Calculated properties

| Crystal | Space group | Case | Method | Remark | Result |
|---|---|---|---|---|---|
| a free-standing (010) film of 6 cation layers cut from polar orthorhombic (Pca21) ZrO2 | - | polar axis c, 2×1 cell, bare, doped with 2 Gd for Zr and 1 O vacancy per 54 Å² cell, dopants in the middle layers | PBEsol on r2SCAN+rVV10 geometries | not checked against measurements; the doped film is only metastable; includes a rearrangement of a face | energy to dissolve cubic bixbyite Gd2O3 in the host and precipitate monoclinic ZrO2 -0.236 eV per Gd; abs. change in face-to-face E_vac offset (doped vs. undoped) 0.07 eV |
| clean rutile TiO2(110) | - | ordered monolayer of the carboxylic acid C7H5F9O2 (R-COOH → RCOO* + H*, R = 1H,1H,2H,2H-perfluorohexyl, H* on a surface anion), 2.09 molecules per nm², 2 per cell | BEEF-vdW on rev-vdW-DF2 geometries | this kind of calculation missed its lab check; sensitive to the slab's thickness; such changes were mostly too negative | change in work function after coating, taken as the vacuum-level step with band bending neglected -0.78 eV |
| GaN, layered hexagonal, buckling suppressed by constraint, Lu dopant on 33.3% of cation sites | - | clamped to the wurtzite phase's (0001) plane at -1% biaxial strain, one quasi-random Ga32Lu16N48 cell | LDA | not checked against measurements | cell length a 3.294 Å; c-axis lattice constant 5.067 Å |
| wurtzite AlN | - | substitutional calcium on the aluminum site neighboring a nitrogen vacancy (CaAl–VN), charge +1, spin 1/2, about Cs symmetry, nucleus: Al with 3 N at 1.82 to 1.84 Å, 3.75 Å from the atom with the most spin | DD-PBE0 on HSE06 geometries | - | quadrupole coupling constant CQ(²⁷Al) 25.7 MHz; local spin population from Voronoi analysis 0.061 electrons |
| Si(100)-(2×1) surface with every surface dimer terminated by one Br per atom | - | etch step (*Si)2SiBr2 + Br(g) → (*Si)SiBr3 + *Si• (Br• breaking the Si-Si back bond; once the site has reacted with 1 Br2), 1.18 nm² cell | RPBE//r2SCAN+rVV10 | not checked against measurements; includes the strain of a crowded layer; one ligand starts as a bridge to another atom; other bonds change too; without the halogen atom's spin-orbit coupling | energy of reaction, separated reactants to product -0.55 eV |
| amorphous SiO2 with 4.1 OH/nm² | - | band of the Hf-N stretch of N bonded to two C and Hf (mixed with the rock of CH3 bonded to C; the higher in wavenumber of 2 such; one mode per cell) at the reacting site before the step O-H* + (O)2Hf(NEtMe)2* → (O)3Hf(NEtMe)* + HNEtMe (earlier: Hf(NEtMe)4 binds at O-H and loses NEtMe as HNEtMe, then the grafted group loses NEtMe as HNEtMe to another O-H), 1.5 nm² cell | r2SCAN+rVV10 | one small patch, and a learned potential made the glass | average length of the stretching bonds 1.985 Å; longitudinal Cartesian force constant between the bonded atoms 21.7 eV/Å²; weight of the assigned motion in the band 33 % |
| the gas-phase protolysis In(CH3)2(OH) + H2O → In(CH3)(OH)2 + CH4 | - | - | transition-state theory with Eckart tunneling on PBE0-D3(BJ)//ωB97X-D3(BJ) | the same calculation in ωB97M-V missed its lab check on rates | log10 of the high-pressure-limit rate constant (cm³ molecule⁻¹ s⁻¹) at 100 °C -20.8; log10 of the high-pressure-limit rate constant (cm³ molecule⁻¹ s⁻¹) at 200 °C -19.4; log10 of the high-pressure-limit rate constant (cm³ molecule⁻¹ s⁻¹) at 300 °C -18.4; log10 of the high-pressure-limit rate constant (cm³ molecule⁻¹ s⁻¹) at 400 °C -17.6 |
| amorphous Ga-Zn oxide (Ga:Zn = 1:1) | - | O atom (bonded to 1 Ga and 2 Zn; to 1 Ga and 3 Zn without the defect; 3.89 Å from the defect) at interstitial H (charge +1; as a hydroxyl; nearest metals Zn at 2.4 Å, Zn at 2.4 Å, Zn at 2.4 Å, Zn at 2.7 Å and Ga at 2.7 Å) | r²SCAN | not checked against measurements; a learned potential made the glass; without the cell's charged background, about 0.2 eV higher per unit of positive charge; with the core hole its sign may differ | O 1s binding energy shift without final-state effects, relative to the O average in the defect-free film -0.11 eV; initial-state oxygen 1s core-electron binding energy minus that of the same atom without the defect -0.06 eV |
| interstitial H near the Ge(001)/HfO2 interface | - | 0.4 Å into the Ge from interface 2, the lower (001) face of Ge against HfO2, bonded to 1 O at charge +1, bonded to 1 O at charge -1 | r²SCAN | one site in one model; one charge is only metastable; includes a wider rearrangement of the stack; its rebonding leaves an atom further out short of a bond; the H stays a proton, with its electrons on the stack's own atoms; its depth differs with its charge; the same calculation in HSE06 missed its lab check | 0/-1 CTL with respect to the VBM of Ge -0.81 eV |
| substitutional Co at the Al site of the Σ5 (210)[001] symmetric tilt grain boundary in CsCl-type NiAl | - | one solute atom per 0.73 nm² | r²SCAN | not checked against measurements | minimum segregation energy over all sites, relative to a substitutional site in bulk NiAl (negative if bound) -0.30 eV |
| a-InZnO (In:Zn = 2:1) | - | O atom (bonded to 4 In at 2.06 to 2.30 Å), defect-free, quenched sample 7 | HSE06 on r2SCAN geometries | such values missed their lab check; a learned potential made the glass | ¹⁷O quadrupolar coupling constant C_Q 1.88 MHz |
| zinc-blende GaAs | F-43m | Si on As's site next to a vacancy of Ga, net spin 0 μB at charge 0 and 1 μB at charge -1 | DD-r2SCAN + one-dimensional multiphonon theory with HSE06 coupling | it has rearranged away from the named sites; the same atoms are lower as another defect; one charge is never the lowest (negative U); one vibration describes it poorly; such values missed their lab check badly, and real capture can be far faster | direct nonradiative multiphonon electron capture cross section at T = 300 K, initial charge state 0 2e-17 cm² |